DFT results

## surface reaction CC(O)CHCO_ads → OCCHCO_ads + C_ads over Rh(100)
harmonic transition-state theory on RPBE//rev-vdW-DF2 results
log10(k1/s⁻¹), forward step, T = 200 °C: 4.5
log10(k1/s⁻¹), forward step, T = 300 °C: 6.1
log10(k1/s⁻¹), forward step, T = 400 °C: 7.3
log10 of the reverse reaction rate per site in s⁻¹ at unit coverages and 300 °C: 1.2